Computed values

formula, symmetry, case, functional, remark, result
Sr2MgAl2In, Cm, -, HSE06, -, energy of formation -0.29 eV per atom
Ba2CaZn3O3S3, R3, -, HSE06, -, energy of formation -1.90 eV per atom
CdCo3O4, P-4m2, -, PBEsol, not the ground state, elastic constant C44 22.02 GPa; largest spin moment on one atom 2.290 μB
Al4As2PSb, I-4, -, r²SCAN, without LO-TO splitting, top optical phonon 392 cm⁻¹
Ir3PtCu4, P4/mmm, -, PBEsol, -, bulk modulus 253 GPa
LiCa2AsO, P4/mmm, -, LDA, -, energy of formation -2.08 eV per atom
YNiGa2Al4, P4/mmm, -, PBEsol, -, volume 17.0 Å³ per atom
Cs3ZnF6, P-1, -, PBEsol, -, lowest optical phonon at the zone centre (negative if imaginary) 32.04 cm⁻¹
Y3N2, R-3m, -, HSE06, -, density of states within about 0.2 eV of the Fermi level 0.428 states/eV per atom
RbKNa2S2, P4mm, -, HSE06, -, calculated band gap 3.41 eV
ZrW2S2Se4, C2, -, rVV10, -, density of states within about 0.2 eV of the Fermi level 0.683 states/eV per atom
Hf2ZrRh, P4/mmm, -1.6% uniaxial strain along [110], r2SCAN+SOC, -, "density of states within about 0.2 eV of the Fermi level 0.872 states/eV per atom; mean Fermi velocity 3.432 10⁵ m/s; energy relative to the unstrained cell 2.041 meV/atom; uniaxial stress, positive in tension -2.128 GPa"
K4HClBr2, P2/m, +2.25% equibiaxial strain in (001), r²SCAN, -, lowest optical phonon at the zone centre (negative if imaginary) 45.95 cm⁻¹; mean electronic relative permittivity 2.411; long-wavelength refractive index (mean over directions) 1.553
Ca2Pd3Ge, R-3m, -, PBEsol, -, "resistivity times mean free path, ρλ (along c) 12.37 10⁻¹⁶ Ω m²"
SnGe3Se3Te, Pm, -, LDA, -, hole mass (harmonic mean over directions) 0.358 m_e
TaIrZn, Imm2, -, PBEsol, -, energy of formation -0.33 eV per atom